Calculated properties

According to r²SCAN, VMo2 in C2/m has a bulk elastic modulus of 249 GPa. At the r²SCAN level, Cu12ZrV4Se16 in I-43m shows a bulk elastic modulus of 38 GPa. At the r²SCAN level, Hf2Ni9Ge in R3m shows a bulk elastic modulus of 205 GPa. According to r²SCAN, Ca2HfRuO6 in Cc has a bulk elastic modulus of 178 GPa. According to r²SCAN, Ta4CoC2 in Cmcm has a bulk elastic modulus of 268 GPa. According to r2SCAN+U+rVV10, Mg4Co8Si16O39ClF9 in P1 has a bulk elastic modulus of 41 GPa. According to r²SCAN, Rh3WO8 in Immm has a bulk elastic modulus of 253 GPa. At the r²SCAN level, WRe3 in P42/mmc shows a bulk elastic modulus of 366 GPa. According to r²SCAN, Na2RuF6 in P42/mnm has a bulk elastic modulus of 41 GPa. At the r²SCAN level, CeYPaO6 in P3m1 shows a bulk elastic modulus of 195 GPa. At the r²SCAN level, Fe4NiPt2Ga in I4/mmm shows a bulk elastic modulus of 197 GPa. According to r²SCAN, α-Li3N has a bulk elastic modulus of 56 GPa.